DFT results

With DFT (r2SCAN), we obtain for Hf2TiZnN [#123] a magnetization M of 0.00 Bohr magnetons per atom. With r²SCAN+U, we obtain for Ba2YNpO6 [#12] a magnetization M of 0.00 Bohr magnetons per atom. With DFT (r2SCAN), we obtain for YFe3Ga2 [#191] a magnetization M of 0.95 Bohr magnetons per atom. Calculations on Ag7CoF12 [#2] with r²SCAN+U yield a magnetization M of 0.10 Bohr magnetons per atom. Calculations on Y3ZnC [#62] with DFT (r2SCAN) yield a magnetization M of 0.00 Bohr magnetons per atom. Calculations on CsNaFe9(PO4)6F2 [#2] with r²SCAN+U yield a magnetization M of 0.00 Bohr magnetons per atom. Calculations on Zr3Co8Ni [R3m] with DFT (r2SCAN) yield a magnetization M of 0.85 Bohr magnetons per atom. Calculations on Sc2Fe2Ge2C [C2/m] with DFT (r2SCAN) yield a magnetization M of 0.00 Bohr magnetons per atom. Calculations on CaMn6AlGe5 [#8] with DFT (r2SCAN) yield a magnetization M of 0.00 Bohr magnetons per atom. Calculations on Y(SeO3)2 [#14] with DFT (r2SCAN) yield a magnetization M of 0.00 Bohr magnetons per atom. With DFT (r2SCAN), we obtain for Na2Cu2CrSe4 [#12] a magnetization M of 0.31 Bohr magnetons per atom. Calculations on K3Y2USe6 [C2/m] with r²SCAN+rVV10 yield a magnetization M of 0.25 Bohr magnetons per atom. Calculations on Sr10Cu5WMo4O30 [#12] with r²SCAN+U yield a magnetization M of 0.00 Bohr magnetons per atom. Calculations on AgBi2TeO8 [#12] with DFT (r2SCAN) yield a magnetization M of 0.00 Bohr magnetons per atom. With DFT (r2SCAN), we obtain for SrCe2Se2F4 [#139] a magnetization M of 0.00 Bohr magnetons per atom. With DFT (r2SCAN), we obtain for NiScON [#123] a magnetization M of 0.00 Bohr magnetons per atom.